Calculations on MnP-type platinum monosilicide with DFT-LDA yield a near-Fermi-level density of states (DOS, window half-width ≈ 0.4 eV) of 0.245 states/eV per atom. With GGA-PBE, we obtain for zinc-blende GaBi [F-43m] a near-Fermi-level density of states (DOS, window half-width ≈ 0.4 eV) of 0.132 states/eV per atom. Calculations on shandite-type Ni3Sn2S2 with GGA-PBE (remark: doubtful) yield a near-Fermi-level density of states (DOS, window half-width ≈ 0.4 eV) of 0.472 states/eV per atom. With GGA-PBEsol, we obtain for Ti substituting for vanadium in NbV2WSi8 [Pmmm] (1 in 4) a near-Fermi-level density of states (DOS, window half-width ≈ 0.4 eV) of 0.349 states/eV per atom. With GGA-PBE, we obtain for neutral O at an interstitial site in Ti2Al5 [R-3m] (28-atom cell) a near-Fermi-level density of states (DOS, window half-width ≈ 0.4 eV) of 0.651 states/eV per atom. With r2SCAN meta-GGA, we obtain for a neutral Al-on-Ru antisite in RuCoAl2 [P4/mmm] (32-atom cell) a near-Fermi-level density of states (DOS, window half-width ≈ 0.4 eV) of 0.401 states/eV per atom. Calculations on Zr substituting for Hf in Ti2HfCN2 [P-3m1] (1 in 4) with GGA-PBEsol yield a near-Fermi-level density of states (DOS, window half-width ≈ 0.4 eV) of 0.328 states/eV per atom. With LDA (VWN), we obtain for the (10-10) surface of hcp Zn [P63/mmc] (9.0 Å film) (remark: doubtful) a near-Fermi-level density of states (DOS, window half-width ≈ 0.4 eV) of 0.307 states/eV per atom. With GGA-PBEsol, we obtain for Hf5C4N [R-3m] a near-Fermi-level density of states (DOS, window half-width ≈ 0.4 eV) of 0.155 states/eV per atom. Calculations on a neutral Ta monovacancy in cubic tantalum(IV) carbide (32-atom cell) with LAK yield a near-Fermi-level density of states (DOS, window half-width ≈ 0.4 eV) of 0.298 states/eV per atom. Calculations on Cu3Ge (tricopper germanide) [P-6m2] with PW91 yield a near-Fermi-level density of states (DOS, window half-width ≈ 0.4 eV) of 0.327 states/eV per atom. With GGA-PBEsol, we obtain for Zn on a lattice site in Cu (copper) [Fm-3m] (1 in 27) (remark: doubtful: the k-mesh, or the interpolation on it, may be too coarse) a near-Fermi-level density of states (DOS, window half-width ≈ 0.4 eV) of 0.323 states/eV per atom. With DFT-LDA, we obtain for Bi substituting for W (site 2 of 2) in TaNbW2S8 [P1] (1 in 4) a near-Fermi-level density of states (DOS, window half-width ≈ 0.4 eV) of 0.372 states/eV per atom. Calculations on Ge7C [P3m1] with DFT-LDA (remark: doubtful) yield a near-Fermi-level density of states (DOS, window half-width ≈ 0.4 eV) of 0.128 states/eV per atom. With r2SCAN meta-GGA, we obtain for As substituting for Se in a sheet of NbSe2 (12.5% As) a near-Fermi-level density of states (DOS, window half-width ≈ 0.4 eV) of 0.663 states/eV per atom. Calculations on Bi substituting for Si (site 5 of 5) in Co3Ni2Si10 [C2/m] (1 in 30) with GGA-PBEsol yield a near-Fermi-level density of states (DOS, window half-width ≈ 0.4 eV) of 0.228 states/eV per atom.